Calculated properties

Crystal	Space group	Theory	Effective mass of electrons [m₀]
LiMnP	P4/nmm	r2SCAN meta-GGA	0.84
MgCd2TeO6	P21/c	r2SCAN+rVV10	0.27